{"formula": "bare Mo(110)", "case": "HfCl4 adsorbed on a full inhibitor layer of butanethiol (bound by BuSH → C4H9S* + ½ H2; 5.9 per nm²), less one molecule per cell,, 1.54 nm² cell", "xc": "rev-vdW-DF2//r2SCAN+rVV10", "remark": "not checked against measurements; it binds more strongly between the inhibitors; the adsorbed precursor has a lower state, perhaps behind a barrier", "energy change on adsorption of the intact molecule (negative if bound) [eV]": -0.39}
{"formula": "amorphous InGaZnO4", "case": "O atom (neighbours Zn at 1.94 Å (which has 5 O), Zn at 2.00 Å (4 O), In at 2.06 Å (5 O), Zn at 2.20 Å (6 O); 3.27 Å from the defect) at an O vacancy holding one H (charge -1; as H on metal; the missing O was bonded to 3 In and 1 Ga; nearest metals In at 2.1 Å, In at 2.3 Å, Ga at 2.4 Å, In at 2.6 Å and Ga at 3.7 Å)", "xc": "DFT (r2SCAN)", "remark": "such values missed their lab check; a learned potential made the glass; metals trap two of the electrons, and in HSE06 such forms are almost never as stable as charge +1", "NQCC C_Q for ¹⁷O [MHz]": -3.52, "quadrupole asymmetry parameter η": 0.63}
{"formula": "monoclinic HfO2", "sg": "P21/c", "case": "Ru on Hf's site, in its lowest form at each charge", "xc": "hybrid DFT (HSE06)", "remark": "the supercell may bias an open shell's anisotropy; not checked against measurements", "hydrostatic strain-induced shift in formation energy for charge state q = 0 at ΔV/V = -1.5% [meV]": -44, "hydrostatic strain-induced shift in formation energy for charge state q = 0 at ΔV/V = +1.5% [meV]": 51, "strain-induced shift in formation energy under -2% in-plane biaxial strain on (001), charge state q = 0 [meV]": -234, "strain-induced shift in formation energy under +2% in-plane biaxial strain on (001), charge state q = 0 [meV]": 188, "ΔE^f (q = 0, σ ∥ [100], ε = -1%) [meV]": -13, "ΔE^f (q = 0, σ ∥ [100], ε = +1%) [meV]": 13}
{"formula": "CO adsorbed on the Rh(111) surface with 9.9 preadsorbed CO per nm²", "case": "supercell area of 1.01 nm²", "xc": "rev-vdW-DF2", "remark": "this method missed its lab check on clean surfaces", "chemisorption or physisorption energy (negative if bound) [eV]": -1.53, "change in adsorbate binding energy from the clean surface (positive = weakened, negative = strengthened) [eV]": 0.57}
{"formula": "5-atom Ag cluster on Ru(0001), with a full layer of H in fcc hollows", "case": "adsorbed without reacting with the surface", "xc": "DFT (PBEsol)", "remark": "the same calculation in r2SCAN+rVV10 missed its lab check", "energy of the heaped or upright form less the flat-lying form [eV]": -0.13}
{"formula": "amorphous In2O3", "case": "O atom (bonded to 4 In; 3.35 Å from the defect) at an O vacancy (charge 0; the missing O was bonded to 3 In; nearest metals In at 1.7 Å, In at 2.0 Å, In at 2.6 Å, In at 3.8 Å and In at 3.8 Å)", "xc": "DFT (r2SCAN)", "remark": "such values missed their lab check; a learned potential made the glass; it may ionize in a larger cell; the sign means little, as η is near 1", "NQCC C_Q for ¹⁷O [MHz]": -1.57, "quadrupole asymmetry parameter η": 0.91}
{"formula": "methylated amorphous SiO2 (a model of SiOCH), with 2.8 Si-CH3 and 1.4 OH per nm²", "case": "bis(ethylcyclopentadienyl)ruthenium adsorbed on a full inhibitor layer of 1,3-dimethylimidazol-2-ylidene (bound by IMe + H* → C5H9N2*; 0.7 per nm²), 1.45 nm² cell", "xc": "transition-state theory on r2SCAN+rVV10", "remark": "not checked against measurements; one patch of a glass that a learned potential made; the slab may have a lower form; with estimated vibrations", "kB T² d ln k_des/dT for molecular desorption at 250 °C [eV]": 0.79, "lg(A/s⁻¹) for desorption of the undissociated molecule, T = 250 °C": 18.2, "150 °C rate constant for desorption as the intact molecule, as log10(k/s⁻¹)": 8.8, "250 °C rate constant for desorption as the intact molecule, as log10(k/s⁻¹)": 10.7, "350 °C rate constant for desorption as the intact molecule, as log10(k/s⁻¹)": 11.9}
{"formula": "gas-phase reaction [W(NH2)5]2 → 2 W(NH2)5", "xc": "ωB97M-V//PBE0-D3(BJ)", "remark": "not checked against measurements; spin-contaminated; a ground state's spin is unsure", "ΔH_diss at 298 K [kJ mol⁻¹]": 63.2, "Gibbs free energy change of the reaction at 298 K and 1 bar [kJ mol⁻¹]": 0.0, "Gibbs free energy change of the reaction at 500 K and 1 bar [kJ mol⁻¹]": -45, "Gibbs free energy change of the reaction at 700 K and 1 bar [kJ mol⁻¹]": -91}